Calculated properties

According to HSE06 hybrid DFT, Pb₃CaBa₂S₆ (No. 12) (remark: doubtful: it includes the strain energy of another functional's geometry) has a formation energy referenced to the R3̄m phases of CaPbS₂ and BaPbS₂ of 10.20 meV atom⁻¹.